Computed values

* monoclinic Mn2Ni4ZnGe (manganese nickel zinc germanide) (space group No. 12), +2.4% uniaxial strain along [001]: SCAN density of states N(E) averaged over approximately E_F ± 0.2 eV 0.390 states/eV per atom, spin polarisation near the Fermi level -0.35 %, largest local magnetic moment (spin contribution) 3.639 μ_B